First-principles data

formula & space group & observed & functional & remark & computed bandgap [eV] \\
\hline
K6PuBr8 & R-3 & - & r2SCAN+rVV10 & - & 0.25 \\
LiScNiGe & F-43m & - & r²SCAN & - & 0.75 \\
La2MnSnO6 & R-3 & - & HSE06 & - & 3.46 \\
Cu2FeSnS4 & I-42m & band gap 1.5 eV & HSE06 & - & 1.52 \\
Ba2Ag5Zn5 & Amm2 & - & r²SCAN & - & 0.00 \\
La5Sn3O & P63/mcm & - & r²SCAN & - & 0.00 \\
Cs2Pa3O8 & C2/m & - & HSE06 & - & 0.58 \\
DyAgGe & P-62m & - & HSE06 & 4f levels left out & 0.00 \\
LaYbZn2 & Fm-3m & - & r²SCAN & - & 0.00 \\
NaAu2F7 & C2/c & - & HSE06 & - & 4.24 \\
Pu4ZrO10 & R-3m & - & HSE06 & - & 2.38 \\
CaBi2O5 & Cmcm & - & HSE06 & - & 0.00 \\
W3Te4Se2 & P-6m2 & - & HSE06 & - & 0.71 \\
Li3GaSiO5 & Pna21 & - & HSE06 & - & 5.74 \\
Ta4CoZn & P4/mcc & - & r²SCAN & - & 0.00 \\
Li3BaP2 & C2/m & - & HSE06 & - & 1.03 \\
K2CeHgS4 & P2/m & - & HSE06 & - & 1.37 \\
KAl2VO6 & C2/c & - & r²SCAN & - & 3.37 \\
Tl3Er2YSe6 & C2/m & - & HSE06 & 4f levels left out & 1.67 \\
La2Ni4SbAs3 & P-4m2 & - & HSE06 & - & 0.00 \\
Ge2ON2 & Imm2 & - & HSE06 & - & 4.25 \\
Sr2InRuO6 & Fm-3m & - & HSE06 & - & 2.49 \\
RbLiNp2Te4 & Cmcm & - & r2SCAN+rVV10 & - & 0.58 \\
NaCoTiSe3 & P21/m & - & HSE06 & - & 0.79 \\